rutile ruthenium(IV) oxide was studied in r²SCAN, where its Ru 4d partial density of states at the Fermi level per eV per Ru atom equals 0.79 and its O 2p partial density of states at the Fermi level per eV per O atom equals 0.16.
CaYV2O6 [#7] was studied in HSE06, where its magnitude of the largest V magnetic moment within atomic spheres equals 1.46 μ_B.
Ba2Zn3Ga4Sn [#115] was studied in r²SCAN (remark: metallic, and in good metals electrons carry most of the heat), where its K/G equals 1.87, its P-wave velocity VP equals 3.76 km s⁻¹, its shear-wave speed cs equals 2.10 km s⁻¹, its average speed of sound equals 2.34 km s⁻¹, its Debye temperature equals 245 K and its minimum lattice thermal conductivity equals 0.55 W m-1 K-1.
Within r²SCAN, LaMgCuZn [F-43m] is found to have a shear modulus G of 23.6 GPa, a modulus of elasticity in tension of 62.7 GPa, a transverse contraction ratio of 0.33, a density ρ of 5.75 g cm⁻³, an incompressibility K of 60.1 GPa and a Ranganathan–Ostoja-Starzewski anisotropy index of 0.06.
Fe7Ir [#139] was studied in r²SCAN, where its reflectance at 450 nm equals 49 %, its reflectance at 550 nm equals 55 %, its reflectance at 633 nm equals 58 % and its reflectance at 650 nm equals 58 %.
MnIr2Zn [#225] was studied in r²SCAN, where its shear modulus G equals 107 GPa, its modulus of elasticity in tension equals 278 GPa, its transverse contraction ratio equals 0.30, its density ρ equals 15.4 g cm⁻³, its incompressibility K equals 232 GPa and its Ranganathan–Ostoja-Starzewski anisotropy index equals 1.2.
Within r²SCAN, Sr2CaPuO6 [P21/c] is found to have a V/N of 15 Å^3/atom.
C14H20MnN2O10 [#2] was studied in r²SCAN+rVV10, where its mean Bader charge on nitrogen atoms equals -1.36 e, its mean Bader charge on hydrogen atoms equals 0.32 e, its mean Bader charge on manganese atoms equals 1.60 e, its mean Bader charge on carbon atoms equals 0.54 e and its mean Bader charge on oxygen atoms equals -1.29 e.
Ti2NiPtSn2 [Pm] was studied in r²SCAN+SOC, where its energy separation of the spin-split valence bands equals 0.00 meV, its conduction-band spin splitting Δc equals 10 meV and its k-linear conduction-band spin-splitting coefficient equals 0.16 eV Å.
CaCoCl4 [Cmcm] was studied in r²SCAN+U+rVV10, where its E(VB) − E(VB−1) in the spin channel of the valence-band maximum equals 0.03 eV.
Within r²SCAN+U+rVV10, LiV3OF11 [#4] is found to have an average Bader volume of Li of 3.1 Å3, an average Bader volume of V of 6.7 Å3, an average Bader volume of O of 14.0 Å3 and an average Bader volume of F of 13.7 Å3.
Hf5S8 [#12] was studied in r²SCAN, where its mean Bader charge on hafnium atoms equals 2.00 e and its mean Bader charge on sulfur atoms equals -1.25 e.
Within r²SCAN, Sc8C3OSe3 [R-3m] is found to have an average Bader volume of Sc of 11.5 Å3, an average Bader volume of C of 19.9 Å3, an average Bader volume of O of 14.7 Å3 and an average Bader volume of Se of 27.3 Å3.
Within r²SCAN+U, VO2 (vanadium dioxide) [#15] is found to have a mean Bader charge on vanadium atoms of 2.21 e and a mean Bader charge on oxygen atoms of -1.11 e.
Ge2SbSe3 [P21/m] was studied in r²SCAN+rVV10, where its width of the hyperbolic region equals 0.26 eV and its avg. Im ε_inter for λ from 800 to 2500 nm equals 8.1.
ScHfAg2Sn2 [#156] was studied in r²SCAN, where its imaginary part of the interband dielectric function at 3 eV equals 15 and its imaginary part of the interband dielectric function at 5 eV equals 10.